DFT results

Rb2MnGeS4 (I-42m) by PBEsol -> volume 25 Å3/atom
Cd2SnGeAs4 (I-42m) by BEEF-vdW -> volume 29 Å3/atom
Cu2In3 (P-3m1) by r2SCAN+SOC -> volume 19 Å3/atom
GeSeS (P2/m) by r2SCAN+D3(BJ) -> volume 21 Å3/atom
MgZn2PBr3 (Pm) by optPBE-vdW -> volume 28 Å3/atom
RbKAs2F8 (C2) by SevenNet-l3i5 (machine-learned potential) -> volume 19 Å3/atom
RbCsMgBr2Cl2 (I4mm) by PET-OMat-S (machine-learned potential) -> volume 34 Å3/atom
Sr2SnSe3 (P-3m1) by r2SCAN -> volume 30 Å3/atom
CdZnGe2Bi4 (I-4) by LDA -> volume 32 Å3/atom
BaSrF2 (R-3m), +3% equibiaxial strain in (0001) by r2SCAN+SOC -> volume 30 Å3/atom
TaMoGa (I4mm) by PBEsol -> volume 16 Å3/atom
Zn4S3Se (P-4m2), pressure: 8 GPa by Stillinger-Weber (force field) -> volume 19 Å3/atom